First-principles data

When an O atom (in C2H3O2; bonded to C, and to Si of the surface) of reacted acetic acid (split into C2H3O2 (on Si) and H (on N)) on a-Si3N4 carrying 4.3 F and 4.3 NH per square nanometre (at a coverage of 0.86/nm²) is calculated with r2SCAN+rVV10 (remark: one small patch, and a learned potential made the glass; the surface is metastable, as it has a lower form; other products may be lower), the bond distance R(O–C) is 1.30 Å, the O–Si bond length to the surface is 1.80 Å and the perpendicular height above the outermost heavy atom of the adsorbate-free substrate is 0.0 Å. We ran r2SCAN+rVV10 on an O atom (bonded to C and Ti; accepting 2 H bonds from O; one of 4 alike) of intact adsorbed Ti(OMe)4 on surface-hydroxylated (0001) α-Al2O3 (areal density of bridging OH = 15.3 nm⁻²) (at a coverage of 0.73/nm²) and found that its bond distance R(O–C) is 1.41 Å, its bond distance R(O–Ti) is 1.84 Å, its shortest H···acceptor distance among hydrogen bonds accepted from O is 1.98 Å and its perpendicular height above the outermost heavy atom of the adsorbate-free substrate is 2.4 Å. We ran r2SCAN+rVV10 on an O atom (in CO; bonded to C) of the adsorbed product of the step Ni(CO)4 → Ni(CO)3* + CO* on uncovered (111) face of copper (at a coverage of 1.14/nm²) (remark: the product may have lower forms) and found that its bond distance R(O–C) is 1.16 Å and its perpendicular height above the outermost heavy atom of the adsorbate-free substrate is 2.6 Å. We ran r2SCAN+rVV10 on an O atom (bonded to C and Si) of intact adsorbed Si(OEt)4 on hydroxylated m-ZrO2(-111) at a bridging OH coverage of 4.5 nm⁻² (at a coverage of 0.75/nm²) (remark: a bond of the surface opens) and found that its bond distance R(O–C) is 1.41 Å, its bond distance R(O–Si) is 1.69 Å and its perpendicular height above the outermost heavy atom of the adsorbate-free substrate is 2.6 Å. When an O atom (in C2H7O3Ti; bonded to C and Ti) of the adsorbed product of the step O-Ti(OMe)3* + H2O → O-Ti(OH)(OMe)2* + MeOH (earlier: Ti(OMe)4 monomer binds at O-H and loses OMe as MeOH) on hydroxylated anatase TiO2(001) at a terminal OH coverage of 4.7 nm⁻² (at a coverage of 0.78/nm²) is calculated with r2SCAN+rVV10 (remark: the real surface's full reconstruction is left out; the product may have lower forms), the bond distance R(O–C) is 1.41 Å, the bond distance R(O–Ti) is 1.79 Å and the perpendicular height above the outermost heavy atom of the adsorbate-free substrate is 2.2 Å. We ran r2SCAN+rVV10 on an O atom (in C2H3O2; bonded to C, and to In of the surface; accepting an H bond from O) of reacted acetic acid (split into C2H3O2 (on In) and H (on O)) on hydroxylated (111)-oriented slab of bixbyite In2O3 with 3.4 bridged OH groups per nm² (at a coverage of 0.56/nm²) (remark: other products may be lower) and found that its bond distance R(O–C) is 1.28 Å, its O–In bond length to the surface is 2.21 Å, its H···acceptor distance of the hydrogen bond accepted from O is 2.10 Å and its perpendicular height above the outermost heavy atom of the adsorbate-free substrate is 0.5 Å. When an O atom (in CHO2; bonded to C, and to Hf of the surface) of reacted HCOOH (split into CHO2 (on Hf) and H (on O)) on hydroxylated monoclinic HfO2(001), with 7.6 bridging OH per nm² (coverage 0.95 per nm²) is calculated with r2SCAN+rVV10 (remark: other products may be lower), the bond distance R(O–C) is 1.27 Å, the O–Hf bond length to the surface is 2.18 Å and the perpendicular height above the outermost heavy atom of the adsorbate-free substrate is 0.9 Å. We ran r2SCAN+rVV10 on an O atom (in C6H15O3Ti; bonded to C and Ti; one of 2 alike) of the adsorbed product of the step O-Ti(OiPr)3* + H2O → O-Ti(OH)(OiPr)2* + iPrOH (earlier: Ti(OiPr)4 binds at O-H and loses OiPr as iPrOH) on amorphous Ta2O5 with 4.7 OH per nm² (coverage 0.79 per nm²) (remark: one small patch, and a learned potential made the glass; the surface is metastable, as it has a lower form; the product may have lower forms) and found that its bond distance R(O–C) is 1.43 Å, its bond distance R(O–Ti) is 1.83 Å and its perpendicular height above the outermost heavy atom of the adsorbate-free substrate is 0.1 Å. When an O atom (bonded to C and Ga; accepting 2 H bonds from O) of intact adsorbed GaMe2(OiPr) on α-cristobalite SiO2(101) with 4.9 single silanols per nm² (coverage 0.61 per nm²) is calculated with r2SCAN+rVV10, the bond distance R(O–C) is 1.45 Å, the bond distance R(O–Ga) is 1.91 Å, the shortest H···acceptor distance among hydrogen bonds accepted from O is 1.63 Å and the perpendicular height above the outermost heavy atom of the adsorbate-free substrate is 1.4 Å. We ran r2SCAN+rVV10 on an O atom (in CO; bonded to C) of the adsorbed product of the step Ni(CO)4 → Ni(CO)3* + CO* on uncovered (111) face of platinum (at a coverage of 0.94/nm²) (remark: the program warned about the relaxation's electronic state; the product may have lower forms) and found that its bond distance R(O–C) is 1.18 Å and its perpendicular height above the outermost heavy atom of the adsorbate-free substrate is 2.6 Å. We ran r2SCAN+rVV10 on an O atom (in CHO2; bonded to C, and to Ga of the surface; one of 2 alike) of reacted HCOOH (split into CHO2 (on Ga) and H (on N)) on pristine GaN(10-10) (at a coverage of 1.01/nm²) (remark: other products may be lower) and found that its bond distance R(O–C) is 1.25 Å, its O–Ga bond length to the surface is 1.97 Å and its perpendicular height above the outermost heavy atom of the adsorbate-free substrate is 1.8 Å. When an O atom (bonded to C, and to Zn of the surface; accepting an H bond from O) of intact adsorbed hexafluoroacetylacetone (enol) on wurtzite ZnO(10-10) face after fluorination to 11.9 F atoms per nm² (at a coverage of 0.75/nm²) is calculated with r2SCAN+rVV10 (remark: the surface is metastable, as it has a lower form; at best metastable, as a reacted form is lower; a bond of the surface opens), the bond distance R(O–C) is 1.26 Å, the O–Zn bond length to the surface is 2.04 Å, the H···acceptor distance of the hydrogen bond accepted from O is 1.68 Å and the perpendicular height above the outermost heavy atom of the adsorbate-free substrate is 1.4 Å.